GaN (gallium(III) nitride), B–N complex (B_Ga–N_i), charge 0, spin 1/2, about Cs symmetry, nucleus: Ga with 4 N at 1.91 to 2.01 Å, 2.41 Å from the atom with the most spin, mean of 2 alike; DD-PBE0 on HSE06 geometries (remark: the isotropic part lacks core polarization); gallium-69 contact hyperfine constant 69.6 MHz; b(⁶⁹Ga) (axial hf term, A∥ = a + 2b) 8.27 MHz
GaAs (gallium(III) arsenide), As-site Cl (Cl_As), charge +1, spin 1/2, about C3v symmetry, nucleus: Ga with 4 As at 2.45 Å, 4.0 Å from the atom with the most spin, mean of 3 alike; PBEsol on HSE06 geometries (remark: this charge is never the stable one; the isotropic part lacks core polarization); gallium-69 contact hyperfine constant 144 MHz; b(⁶⁹Ga) (axial hf term, A∥ = a + 2b) 3.93 MHz
β-Ga2O3 (C2/m), interstitial O, charge -1, spin 1/2, about Ci symmetry, nucleus: Ga with 6 O at 1.87 to 2.11 Å, 3.43 Å from the atom with the most spin, mean of 2 alike; r²SCAN on HSE06 geometries (remark: this charge is never the stable one; the isotropic part lacks core polarization; in a test radical the isotropic part was over 25% off the all-electron value); gallium-69 contact hyperfine constant -21.7 MHz; b(⁶⁹Ga) (axial hf term, A∥ = a + 2b) 0.93 MHz
InGaZnO4 (IGZO) (P2/m, No. 10), Ga-site Os (Os_Ga), Ga and Zn ordered in rows, charge +2, spin 1/2, about Cs symmetry, nucleus: Ga with 4 O at 1.87 to 1.93 Å, 3.19 Å from the atom with the most spin; HSE06 (remark: the isotropic part lacks core polarization); gallium-69 contact hyperfine constant -10.3 MHz; b(⁶⁹Ga) (axial hf term, A∥ = a + 2b) 0.34 MHz
α-quartz silicon dioxide, Ga–N complex (Ga_Si–N_O), charge -1, spin 1/2, about C1 symmetry, nucleus: Ga with 3 O at 1.81 Å and 1 N at 1.87 Å, part of the defect, 1.87 Å from the atom with the most spin; DD-PBE0 on HSE06 geometries (remark: the isotropic part lacks core polarization); gallium-69 contact hyperfine constant -134 MHz; b(⁶⁹Ga) (axial hf term, A∥ = a + 2b) 4.08 MHz
GaP (gallium(III) phosphide), vacant Ga site (Va_Ga), charge -1, spin 1, about C3v symmetry, nucleus: Ga with 4 P at 2.36 to 2.37 Å, 4.61 Å from the atom with the most spin, mean of 3 alike; HSE06 (remark: the isotropic part lacks core polarization); gallium-69 contact hyperfine constant -5.05 MHz; b(⁶⁹Ga) (axial hf term, A∥ = a + 2b) -0.13 MHz